{"formula": "amorphous Al71P29 oxide", "xc": "r²SCAN", "remark": "a learned potential made the glass", "static dielectric constant": 6.40}
{"formula": "melt-quenched amorphous Nb21.4La10.1O68.6", "xc": "r2SCAN+rVV10", "remark": "a learned potential made the glass", "density [g/cm³]": 5.035, "Young's modulus [GPa]": 71.1, "mean coordination of the cations": 6.23, "mean bond length [Å]": 2.171, "formation energy [eV/atom]": -3.17}
{"formula": "amorphous 95SiO₂-5TiO₂ (mol%)", "xc": "a learned potential", "density [g/cm³]": 2.198, "number density [atoms/nm³]": 65.00, "mean coordination of the cations": 4.007}
{"formula": "melt-quenched amorphous SiB0.808C0.115 (density 2.485 g/cm³)", "xc": "r2SCAN+rVV10", "remark": "a learned potential made the glass", "Young's modulus [GPa]": 170, "mean bond length [Å]": 2.039, "formation energy [eV/atom]": 0.313, "pressure [GPa]": -0.095}
{"formula": "melt-quenched amorphous Al27.2Lu12.8O60", "xc": "r2SCAN with HSE06's shift", "remark": "a learned potential made the glass", "theoretical Tauc gap [eV]": 5.51, "refractive index at 633 nm": 1.784}
{"formula": "melt-quenched amorphous Si22.4Zn6.8Ti6.4O64.4", "xc": "r²SCAN", "remark": "a learned potential made the glass", "static dielectric constant": 6.30}
{"formula": "melt-quenched amorphous Al16.7Y11Si10.2O62", "xc": "HSE", "remark": "a learned potential made the glass", "theoretical gap with tail states [eV]": 5.60}
{"formula": "melt-quenched amorphous AsSe (atomic ratio As:Se = 51:49)", "xc": "HSE", "remark": "a learned potential made the glass", "theoretical gap without tail states [eV]": 2.09}
{"formula": "melt-quenched amorphous Si–La–O–N (34 at.% Si, 1.8 at.% La, 51.4 at.% O and 12.8 at.% N)", "xc": "r²SCAN", "remark": "a learned potential made the glass", "formation energy [eV/atom]": -2.494}
{"formula": "melt-quenched amorphous Sn21.3Mg11.8Zn6.3O60.6", "xc": "r2SCAN with HSE06's shift", "remark": "a learned potential made the glass", "refractive index at 633 nm": 1.974}
{"formula": "melt-quenched amorphous GeAsTeSe (atomic ratio Ge:As:Te:Se = 21:28:29:22)", "xc": "r2SCAN with HSE06's shift", "remark": "a learned potential made the glass", "refractive index at 1550 nm": 3.483}
{"formula": "melt-quenched amorphous Hf–Ba–La–Al–O–N (13.7 at.% Hf, 12.9 at.% Ba, 12.4 at.% La, 2.5 at.% Al, 50.3 at.% O and 8.2 at.% N)", "xc": "r2SCAN+rVV10", "remark": "a learned potential made the glass", "density [g/cm³]": 6.638, "Young's modulus [GPa]": 71.4, "mean coordination of the cations": 5.92, "mean bond length [Å]": 2.422, "formation energy [eV/atom]": -3.20}